With DFT-r2SCAN, we obtain for KInO<sub>2</sub> (space group R-3m) an atomic volume of 14.5 A^3/atom.
With PBEsol+U, we obtain for Cd<sub>3</sub>ZnTe<sub>4</sub> (space group Pmm2) an atomic volume of 32.4 A^3/atom.
With DFT-HSE06, we obtain for CaPb2WO6 (space group C2/m) an atomic volume of 14.2 A^3/atom.
Calculations on ZnBiTe (space group Pmn2<sub>1</sub>) with DFT-r2SCAN yield an atomic volume of 28.0 A^3/atom.